At the DFT-PBE level, AlInGa2S6 (space group R3) shows a conduction-band effective mass of 0.09 m_0. According to r²SCAN+D3(BJ), a two-dimensional crystal of coccinite (mercury(II) iodide) (2 layers) has an electron affinity χ of 4.46 eV.